Computed values

formula, symmetry, case, theory, result
TiCs₂Br₄Cl₂, #139, -, r2SCAN, εs 6.6
Ag4HfTe3S, Cm, -, HSE06, atomic volume 29.1 Å³ per atom
MoHf₂Zr, #123, at the lattice parameters of ZrTi₂Mo, r2SCAN, mean density of states in a window of roughly ±0.2 eV centred on EF 1.263 states/eV per atom; average Fermi velocity 4.246 10⁵ m/s; Drude plasma energy ħω_p averaged over directions 6.560 eV; unscreened plasma energy in the basal plane 7.093 eV; Drude plasma frequency for light polarized along c 5.336 eV; orientation-averaged ρλ product 5.799 10⁻¹⁶ Ω m²
Al₅ScN₆, #115, -, TASK, hole effective mass (harmonic mean over directions) 1.261 mₑ
HfMoSe2Te2, P-6m2, -, BEEF-vdW, atomic volume 26.3 Å³ per atom
Cs₂TeBr₄I₂, #139, -, r2SCAN, formation energy -1.28 eV per atom
ordered Sc₀.₇₅In₀.₂₅N, #123, +1% uniaxial deformation along [001], r2SCAN, atomic volume 11.9 Å³ per atom
Pb₂CdMgAs₄, #82, at the lattice parameters of MgCdPb₂P₄, SevenNet-l3i5 (machine-learned potential), lowest Γ-point phonon frequency excluding acoustic modes (imaginary reported as negative) 31.20 cm^-1
Pd₄Mo, #87, under biaxial strain of +1% in the (001) plane, MEAM (force field), atomic volume 14.9 Å³ per atom
Pd₃S₂, #155, -, r2SCAN, lowest Γ-point phonon frequency excluding acoustic modes (imaginary reported as negative) 114.5 cm^-1
AuLi₄NI₂, #71, -, r2SCAN, lowest Γ-point phonon frequency excluding acoustic modes (imaginary reported as negative) -138.4 cm^-1
PtSe, #160, under biaxial strain of +1% in the (0001) plane, PBEsol, atomic volume 19.0 Å³ per atom